Calculated properties

Task: estimate the r2SCAN+rVV10 result for Sn2CdGeSeSTe2 (Pm) (2 + 2 superlattice).
Answer: formation energy per atom -0.32 eV per atom

Task: estimate the PBEsol result for Sc2Al (P6_3/mmc).
Answer: formation energy per atom -0.35 eV per atom

Q: What does MACE-MPA-0 (machine-learned potential) give for Fe2Pd4CuAg (P4/mmm) (1 + 1 superlattice)?
A: The K_0 is 143 GPa.

Task: estimate the PET-MAD-S 1.6 (machine-learned potential) result for ZnCdC2N4 (R-3m) (1 + 1 superlattice).
Answer: stiffness matrix element C44 22.90 GPa, polycrystalline Poisson's ratio ν (Hill average) 0.372, aggregate compressional wave velocity V_P 5.704 km/s, polycrystalline transverse sound velocity 2.574 km/s and elastic-constant Debye temperature T_D 379.5 K

Task: estimate the HSE06 result for CaYPd4Si2P2 (P4mm) (1 + 1 superlattice).
Answer: density of states within about 0.4 eV of the Fermi energy 0.303 states/eV per atom

Q: What does v2-sregTM give for CoCu3 (I4/mmm)?
A: The density of states within about 0.4 eV of the Fermi energy is 0.956 states/eV per atom, the spin polarization near E_F is -68.39 % and the largest local magnetic moment (spin contribution) is 1.576 μB.

Task: estimate the SCAN+rVV10 result for V2GaC MAX phase (remark: doubtful: it includes the strain energy of another functional's geometry).
Answer: formation energy per atom -0.61 eV per atom

Task: estimate the PBEsol result for LaYScGaC (Pmmm) (3 + 3 superlattice).
Answer: crystal density 5.345 g/cc, mean NN distance 2.546 Å, lattice parameter a 4.480 Å, b lattice parameter 4.926 Å, c-axis length 14.97 Å and average distance from Y to its 2 nearest neighbors 2.410 Å